DFT results

N_C (site 1 of 4) in Si8C7Ge (Amm2) (1 in 14) was studied in DFT (PBEsol), where its electronic DOS in a window of about ±0.4 eV centered on the Fermi energy equals 0.073 states/eV per atom.
Co substituting for Mn in Mn2Pd4SnSb (R-3m) (1 in 8) was studied in DFT (PBEsol), where its electronic DOS in a window of about ±0.4 eV centered on the Fermi energy equals 0.557 states/eV per atom, its spin polarization near the Fermi level equals -25.29 %, its total spin moment per cell equals 30.73 Bohr magnetons and its highest spin moment of any atom equals 3.950 Bohr magnetons.
Within HSE06 hybrid DFT, Au_Co (site 1 of 3) in Co3NiP4 (Pm) (1 in 12) is found to have an electronic DOS in a window of about ±0.4 eV centered on the Fermi energy of 0.301 states/eV per atom.
Neutral Rh_Ti (next to 8 Ti) in Ti5Rh3 (Im-3m) (32-atom cell) was studied in r²SCAN+SOC, where its electronic DOS in a window of about ±0.4 eV centered on the Fermi energy equals 0.971 states/eV per atom.
Rh15Ir2Pt19 (P-1) (far pair) was studied in DFT-LDA, where its electronic DOS in a window of about ±0.4 eV centered on the Fermi energy equals 1.558 states/eV per atom.
Within HSE06 hybrid DFT, HfTi2VN4 (P4mm) is found to have an electronic DOS in a window of about ±0.4 eV centered on the Fermi energy of 0.390 states/eV per atom.
Within HSE12, Au_Zn in La13Zn2 (P-1) (1 in 4) is found to have an electronic DOS in a window of about ±0.4 eV centered on the Fermi energy of 0.994 states/eV per atom.
Ag substituting for Rh (9-fold site) in Rh2Al5 (P63/mmc) (1 in 8) was studied in DFT (PBEsol), where its electronic DOS in a window of about ±0.4 eV centered on the Fermi energy equals 0.252 states/eV per atom.
Bi_Sb in LaRhNiSnSb (Cmme) (1 in 6) was studied in r2SCAN meta-GGA, where its electronic DOS in a window of about ±0.4 eV centered on the Fermi energy equals 0.563 states/eV per atom.
A neutral Zn-on-Ga antisite in RuPdZnGa (F-43m) (32-atom cell) was studied in SG4, where its electronic DOS in a window of about ±0.4 eV centered on the Fermi energy equals 0.419 states/eV per atom.
Within r2SCAN meta-GGA, neutral Sb_Sc (site 2 of 3) in Sc5Sb4Se (Immm) (30-atom cell) is found to have an electronic DOS in a window of about ±0.4 eV centered on the Fermi energy of 0.277 states/eV per atom.
Neutral V_Ti (next to 6 N) in Ti4NbCN4 (R-3m) (40-atom cell) was studied in HSEsol, where its electronic DOS in a window of about ±0.4 eV centered on the Fermi energy equals 0.256 states/eV per atom.
Neutral Co_Zn in TiRhCoZn (F-43m) (32-atom cell) was studied in r2SCAN meta-GGA, where its electronic DOS in a window of about ±0.4 eV centered on the Fermi energy equals 0.344 states/eV per atom, its spin polarization near the Fermi level equals 22.46 %, its total spin moment per cell equals 3.261 Bohr magnetons and its highest spin moment of any atom equals 1.998 Bohr magnetons.
Within DFT (PBEsol), Li_Zn (site 5 of 7) in MgHfZn11 (P-1) (1 in 22) is found to have an electronic DOS in a window of about ±0.4 eV centered on the Fermi energy of 0.249 states/eV per atom.
Neutral Zr_Mo (14-fold site) in ZrTa5Mo6 (C2/m) (24-atom cell) was studied in r2SCAN meta-GGA, where its electronic DOS in a window of about ±0.4 eV centered on the Fermi energy equals 0.895 states/eV per atom.
Within MS-B86bl, Ag_Mo in gamma-MoC (P-6m2) (1 in 18) is found to have an electronic DOS in a window of about ±0.4 eV centered on the Fermi energy of 0.288 states/eV per atom.